Ag3In4AsS6 (R3); r2SCAN meta-GGA; mass density 4.95 g/cm^3; E_hull (compound itself excluded from the hull) 6 meV atom⁻¹; cohesive energy per atom 3.32 eV atom⁻¹
TlScO3 (01-15) (R3c); r2SCAN meta-GGA; surface energy per unit area 1.30 J/m2